YAuIn$_2$ (I4/mmm) / r2SCAN / mass per unit volume: 9.30 g cm⁻³ / E$_{hull}$ (compound itself excluded from the hull): 33 meV/atom / DOS(E$_F$): 0.33 per eV per atom
Bi$_2$Te$_2$S (R$\bar{3}$m), temperature: 600, bands: hse06, carriers: electrons, doping: 19 / r2SCAN's bands fitted to HSE06's (without spin-orbit coupling) / HSE06 band gap of the band structure used: 0.44 eV